Simulation summary

Compound, Symmetry, Functional, Result, measured
tetragonal Li2O13U4, No. 139, r2SCAN+U, ρ 6.52 g cm⁻³; ΔE vs. competing phases 24 meV/atom, -
K2GeTeS2, C2/m, r2SCAN+rVV10, ρ 3.10 g cm⁻³; ΔE vs. competing phases 14 meV/atom; E_coh 3.41 eV atom⁻¹, -
monoclinic NaO4V2, No. 12, DFT-PBE, ρ 3.79 g cm⁻³; ΔE vs. competing phases 72 meV/atom; E_coh 5.70 eV atom⁻¹; N(EF) 0.46 per eV per atom, -
Mn2CuPSe, P-6m2, DFT-r2SCAN, ρ 5.65 g cm⁻³; E_coh 3.75 eV atom⁻¹; N(EF) 0.047 per eV per atom, -
monoclinic KLaPt2S6, No. 12, DFT-r2SCAN, ρ 4.64 g cm⁻³; E_coh 4.43 eV atom⁻¹, -
trigonal GeO6SrTe, No. 149, r2SCAN+rVV10, ρ 5.31 g cm⁻³; ΔE vs. competing phases -54 meV/atom; E_coh 4.88 eV atom⁻¹, -
ZnIn2Te4, I-4, r2SCAN+rVV10, ρ 5.72 g cm⁻³; ΔE vs. competing phases -17 meV/atom; E_coh 2.90 eV atom⁻¹, density = 5.83 g/cm³ (defect chalcopyrite)
tetragonal Bi2Pd2Sr, No. 139, DFT-r2SCAN, ρ 9.10 g cm⁻³; E_coh 3.50 eV atom⁻¹; N(EF) 0.362 per eV per atom, -
trigonal silicon arsenide (SiAs), No. 164, DFT-r2SCAN, ρ 3.55 g cm⁻³; ΔE vs. competing phases 20 meV/atom; E_coh 3.87 eV atom⁻¹, SiAs (C2/m): density = 3.76 g/cm³
thortveitite-type manganese pyrophosphate, No. 12, DFT-r2SCAN, ρ 3.74 g cm⁻³; E_coh 5.35 eV atom⁻¹, density = 3.707 g/cm³
tetragonal K3P4Ru4, No. 139, DFT-r2SCAN, ρ 3.99 g cm⁻³; E_coh 4.46 eV atom⁻¹; N(EF) 0.39 per eV per atom, -
hexagonal lithium peroxide, -, DFT-r2SCAN, ρ 2.39 g cm⁻³; ΔE vs. competing phases -34 meV/atom; E_coh 3.74 eV atom⁻¹, density = 2.3 g/cm³